DFT results

When Ca3VN3(010) covered by Pt(111) is calculated with r2SCAN+rVV10, the shortest film–substrate distance is 2.10 angstrom and the interfacial dipole energy is 3.47 eV. When InSn2ON3 (space group R-3m) is calculated with HSE06, the calculated E_g (direct) is 1.42 eV and the calculated band gap with SOC is 1.42 eV. We ran r2SCAN+rVV10 on HoMg(100) covered by Pt(111), lattice match 4 and found that its work of separation W_sep is 4.90 J m-2, its shortest film–substrate distance is 2.60 angstrom and its contact potential difference is 2.84 eV. When WN(10-10) on MgO(100) is calculated with r2SCAN+rVV10 with HSE06 band edges (remark: this method failed a lab check: a barrier's change between two metals on one substrate), the electron Schottky barrier is 3.11 eV and the hole Schottky barrier is 3.58 eV. When a PdS2/MoTe2 van der Waals heterostructure is calculated with r2SCAN+rVV10, the E_bind is 16.7 meV/Å^2, the van der Waals gap is 3.47 angstrom and the interface dipole potential step is 0.0464 eV. We ran r2SCAN+rVV10 on La4Ti3O12(10-14) covered by WO3(001) and found that its work of separation W_sep is 1.61 J m-2, its shortest film–substrate distance is 1.94 angstrom and its interfacial dipole energy is 1.82 eV. When F-43m CuCl(110) on R-3c Ba3W2O9(11-23) is calculated with r2SCAN+rVV10, the work of separation W_sep is 0.432 J m-2, the shortest film–substrate distance is 1.86 angstrom and the interfacial dipole energy is 1.39 eV. When Fm-3m Ag(111) on F-43m ZnS(110), fit 3 is calculated with r2SCAN+rVV10 (remark: this method failed a lab check: work of separation), the work of separation W_sep is 0.790 J m-2. We ran r2SCAN+rVV10 with HSE06 band edges on Al(111) on MgGeN2(100) (remark: this method failed a lab check: a barrier's change between two metals on one substrate) and found that its electron Schottky barrier is 1.56 eV and its hole Schottky barrier is 2.60 eV. We ran r2SCAN+rVV10 on Sr2Sn(001) covered by LaVO4(010) and found that its work of separation W_sep is 0.837 J m-2, its shortest film–substrate distance is 2.28 angstrom and its interfacial dipole energy is 0.865 eV. We ran r2SCAN+rVV10 with HSE06 band edges on Pt(111) on NaTlO2(10-14) (remark: this method failed a lab check: a barrier's change between two metals on one substrate) and found that its electron Schottky barrier is -0.219 eV and its hole Schottky barrier is 2.05 eV. When trigonal Si3N4(10-10) covered by monoclinic Ga2O3(100) is calculated with r2SCAN+rVV10, the work of separation W_sep is 1.69 J m-2, the shortest film–substrate distance is 1.64 angstrom and the interfacial dipole energy is 0.198 eV.